Formula  System  Method  Remark  Result
TiN(100), N/Ti-terminated: cyclo[CH2CH2CH2CH2CH2]* → cyclo[CH2CH2CH2CH2CH]* + H*  -  harmonic transition-state theory on RPBE//rev-vdW-DF2  -  base-10 logarithm of the per-site reverse rate constant in s⁻¹ at 300 °C and unit coverages 8.6; log10 of the reactive uptake coefficient per gas-surface collision at T = 300 °C -21.2
reaction Cu(hfac)(cod)* + H* → Cu(cod)* + Hhfac* on Cu(111)  Hhfac: hexafluoroacetylacetone (enol), cod: 1,5-cyclooctadiene, hfac: hexafluoroacetylacetonate  harmonic transition-state theory on RPBE//rev-vdW-DF2  a lower minimum than the products' lies just after the saddle; DFT didn't follow the whole path  base-10 logarithm of the per-site reverse rate constant in s⁻¹ at 300 °C and unit coverages 3.2